Simulation summary

We ran PBEsol+DMFT on Nb3Se2 (I4/mmm) (+1% biaxial strain in the (001) plane) and found that its highest long-lived on-site d-electron moment in the paramagnetic (PM) phase is 0.061 μ_B, its largest instantaneous d-electron local moment is 1.722 μ_B and its quasiparticle mass enhancement is 1.098.
When Ba3Co2O6 (I4/mmm) is calculated with DFT-r2SCAN, the magnetization M is 0.61 μB/atom.
We ran DFT-PBEsol on In3Ga2AlP6 (Pm) and found that its cell volume per atom is 22.7 Å³/atom.
We ran rVV10 on Mn2GeBr6 (C2/m) (remark: without LO-TO splitting) and found that its top zone-centre optical mode is 193 cm⁻¹.
We ran PBEsol+DMFT on Co5Mn3 (Pmm2) and found that its highest long-lived on-site d-electron moment in the paramagnetic (PM) phase is 0.869 μ_B, its largest instantaneous d-electron local moment is 2.235 μ_B and its quasiparticle mass enhancement is 1.765.
When NaHTe (P4/nmm) is calculated with DFT (LDA), the formation enthalpy is -0.39 eV/atom.
We ran MACE-MPA-0 (machine-learned potential) on CaFeIrGe2 (I-4m2) ((100)-plane biaxial strain: +0.75%) and found that its cell volume per atom is 17.7 Å³/atom.
When KAgTlAlS4 (I-4) is calculated with WC (remark: doubtful: it includes the strain energy of another functional's geometry), the formation enthalpy is -0.71 eV/atom.
We ran DFT-HSE06 on Ca4SbBr5 (C2/m) and found that its CBM effective mass is 0.47 m₀.
We ran v2-sregTM on MnAu2Ag6 (P-1) (+2% strain along [100], no Poisson relaxation) and found that its density of states N(E) averaged over approximately EF ± 0.2 eV is 0.335 states/eV per atom, its near-EF spin polarization is -17.36 % and its maximum local spin moment is 4.061 μ_B.
We ran GFN1-xTB (tight binding) on β-Sn (I41/amd) (+2.4% uniaxial strain along [001]) and found that its energy difference ΔE with respect to the unstrained lattice is 10.81 meV/atom and its σ (uniaxial, tension positive) is 5.910 GPa.
We ran DFT-r2SCAN on Na2Se5 (C2/m) (+2.25% [001]/[010] shear strain) and found that its median energy of optical transitions is 2.717 eV, its energy difference ΔE with respect to the unstrained lattice is 0.150 meV/atom and its stress in shear is 0.087 GPa.